First-principles data

TiMo2NbTe8 (space group Pmm2) by r²SCAN+rVV10 → electronic density of states near the Fermi level (within about 0.4 eV) 0.588 states/eV per atom
CaCdOS (space group P63mc) by PBEsol → calculated smallest valence-to-conduction band gap at the same k-point 1.664 eV
orthorhombic Mg₃In₂Sn₃ (space group Immm, No. 71) by PET-OMAD-S (machine-learned potential) → G_VRH 10.12 GPa, VRH Young's modulus 28.25 GPa, Hill-averaged Poisson ratio 0.396, polycrystalline longitudinal sound velocity 3.187 km s⁻¹, isotropic aggregate V_S 1.323 km s⁻¹, Debye temperature from elastic wave velocities 155.3 K
hexagonal Ti₂ZrRuN₄ (space group P6̄m2, No. 187), pressure: 9 GPa by r2SCAN → electronic density of states near the Fermi level (within about 0.2 eV) 0.689 states/eV per atom
tetragonal MnFe₂PtNi₄ (space group P4/mmm, No. 123) by r2SCAN → average volume per atom 12.0 Å3/atom
orthorhombic La₄CuAg₅ (space group Amm2, No. 38) by PBEsol (remark: without LO-TO splitting) → highest optical phonon frequency at Γ 172 cm-1
cubic Ag₇Pb (space group Fm3̄m, No. 225) by r²SCAN+rVV10 → electronic density of states near the Fermi level (within about 0.2 eV) 0.266 states/eV per atom
trigonal NbMo₂Si₃C₆ (space group P3m1, No. 156) by PBEsol → electronic density of states near the Fermi level (within about 0.4 eV) 0.356 states/eV per atom
monoclinic V₂Mo₅ (space group C2/m, No. 12) by r²SCAN+rVV10 → average volume per atom 14.8 Å3/atom
CaTiGe2O7 (space group C2), +1% biaxial strain in the (001) plane by r2SCAN → average volume per atom 12.6 Å3/atom
monoclinic CrF₅ (space group C2/m, No. 12) by LDA → largest single-site spin moment (m_max) 0.919 μ_B
monoclinic Ru₄NiSi₅ (space group C2/m, No. 12) by r2SCAN (remark: without LO-TO splitting) → highest optical phonon frequency at Γ 353 cm-1
rhombohedral Y₂MnZrS₆ (space group R3, No. 146), biaxial ε_∥ = +1.6%, (101̄0) plane by r2SCAN → net magnetic moment μ 0.50 μB/atom
OI-HfO₂, shear strain of +3% between the [001] and [010] directions by M11 → calculated smallest valence-to-conduction band gap at the same k-point 11.97 eV; vs experiment: unstrained HfO2 (phase not stated): smallest direct gap 5.9 eV
trigonal BaSrZn₂Sn₂ (space group P3̄m1, No. 164), biaxial ε_∥ = -1.6%, (0001) plane by PBEsol → electronic density of states near the Fermi level (within about 0.2 eV) 0.286 states/eV per atom, energy relative to the unstrained structure 4.126 meV/atom, mean in-plane stress σ_∥ (positive = tensile) -1.417 GPa
rhombohedral ordered Cd₀.₇₅Zn₀.₂₅Se (space group R3m, No. 160) by GW (G0W0 from r²SCAN) → calculated band gap E_g 1.61 eV